When the (10-12) surface of BaCa2O3 (P-3m1) is calculated with r2SCAN meta-GGA, the surface energy is 0.50 J/m2.